Calculated properties

Q: What does r2SCAN give for the (010) surface of Ga4BaSe7 (space group Pc, no. 7)?
A: The surface energy is 0.45 J m⁻².

Q: What does r²SCAN+rVV10 give for the (100) surface of InSb3Se6 (space group P21/m, no. 11)?
A: The surface energy is 0.18 J m⁻².

Task: estimate the r2SCAN result for the (10-1) surface of Nb2ZrC2 (space group C2/c, no. 15).
Answer: surface energy 1.94 J m⁻²

Task: estimate the r2SCAN result for the (310) surface of B2 TiZn (space group Pm-3m).
Answer: surface energy 2.20 J m⁻²

Task: estimate the r²SCAN+rVV10 result for the (101) surface of GeTe2 (space group I-42d, no. 122).
Answer: surface energy 0.33 J m⁻²

Q: What does r2SCAN give for the (114) surface of Ta5Ga3 (space group I4/mcm)?
A: The surface energy is 2.58 J m⁻².

Q: What does r2SCAN give for the (112) surface of CuPdLaSi2 (space group I-4m2, no. 119)?
A: The surface energy is 1.28 J m⁻².

Task: estimate the r²SCAN+rVV10 result for the (001) surface of ordered CdSnAs1.5P0.5 (space group C2, no. 5).
Answer: surface energy 0.72 J m⁻²